First-principles data

MoH(NH2)Cp2 adsorbed on Mo/N-terminated β-Mo2N(001)
functional: rev-vdW-DF2
remark: this method missed its lab check; some starts fell apart, so it may be short-lived
formation energy (reference phases: Mo(s), CH4(g), NH3(g), H2(g)): 7.60 eV

Nb5Pd4P4 (I4/m, no. 87), r2SCAN structure
functional: HSE06 + Boltzmann transport with a constant mean free path
remark: the same calculation in r2SCAN missed its lab check
normal Hall coefficient at 295 K (low field along a, negative for n-type conduction): 0.766 ×10⁻¹⁰ m³/C
ordinary weak-field Hall coefficient at 295 K with the field along the c axis (negative for electron-like carriers): 9.29 ×10⁻¹⁰ m³/C
direction-averaged ordinary low-field Hall coefficient RH at 295 K (negative for electrons): 3.61 ×10⁻¹⁰ m³/C

a-HfO2 with 6.7 F/nm², reaction HfI3* + F* → Hf vacancy + HfFI3(g) at a top Hf atom (originally bonded to 5 F and 1 O), 1.19 nm² cell
functional: RPBE//r²SCAN+rVV10
remark: not checked against measurements; a state may be metastable; one patch of a glass that a learned potential made; the surface is metastable, as it has a lower form
energy change on desorption of the etch product: 0.93 eV

hexagonal La2O3, Sr(La), in its lowest form at each charge
functional: DD-r²SCAN
remark: not checked against measurements
lowest diagonal component of the elastic dipole tensor in its principal axes, for charge state -1 and a Fermi level at the valence band edge (positive if it swells the crystal): 0.5 eV
middle principal elastic dipole moment at charge -1, Fermi level at VBM (sign convention: positive expands the crystal): 2.7 eV
highest elastic dipole principal value for the defect with charge -1, Fermi level at the top of the valence band (expansion positive): 2.7 eV